Simulation summary

| formula | case | method | remark | result |
|---|---|---|---|---|
| amorphous InGaZnO_x (In/Ga/Zn molar ratio 1/3/2) | O atom (of those within 4 Å) whose 1s level changes most at an O vacancy holding one H (charge +1) | DFT-r2SCAN | such values missed their lab check; a learned potential made the glass | ¹⁷O NMR quadrupolar coupling magnitude abs(C_Q), averaged over 17 sites 4.03 MHz; smallest absolute ¹⁷O quadrupole coupling constant C_Q among 17 sites 1.35 MHz; max abs(C_Q) of ¹⁷O over 17 sites 6.43 MHz; site-to-site variation in the absolute ¹⁷O quadrupole coupling constant C_Q (1σ, 17 sites) 1.51 MHz; average absolute ¹⁷O quadrupole coupling constant C_Q for the 5 sites where O is bonded to 2 Ga and 1 Zn 4.94 MHz; size of the quadrupole coupling C_Q of ¹⁷O (mean over the 3 sites where it's bonded to 3 Ga) 5.00 MHz |
| wurtzite-structure AlN containing 16.7 at.% calcium and 16.7 at.% silicon relative to total cations | σ = 0, single SQS configuration, Al32Ca8Si8N48 | r2SCAN+rVV10 | this method missed its lab check | ε_xx^∞ (x ⊥ c) 4.49; ε_zz^∞ (z ∥ c) 4.61 |
| aqueous cleavage of the Si-Si bond of Si(OSiH3)(SiH3)(OH)-SiH3 (a cluster model of silicon with oxygen) by water | pure water, 3 explicit water molecules added, associative alternative to the lowest pathway identified | ωB97M-V/SMD//B3LYP-D4 | this method missed its lab check | maximum Gibbs energy rise from the reactants or any minimum to a later transition state at 25 °C 90.6 kJ/mol |
| the gas-phase reaction RuO4 + Si(NH2)4 → RuO3(NHSi(NH2)3)(OH) | second reactant: a molecular model of an amino group; surface modeled: silicon nitride | transition-state theory with Eckart tunneling on PBE0-D3(BJ)//ωB97X-D3(BJ) | not checked against measurements; spin-contaminated; part of the path wasn't followed, so the barrier may be higher | common logarithm of the high-pressure limiting rate coefficient in cm³ molecule⁻¹ s⁻¹ at 100 °C -29.5; common logarithm of the high-pressure limiting rate coefficient in cm³ molecule⁻¹ s⁻¹ at 200 °C -26.2; common logarithm of the high-pressure limiting rate coefficient in cm³ molecule⁻¹ s⁻¹ at 300 °C -24.0; common logarithm of the high-pressure limiting rate coefficient in cm³ molecule⁻¹ s⁻¹ at 400 °C -22.4 |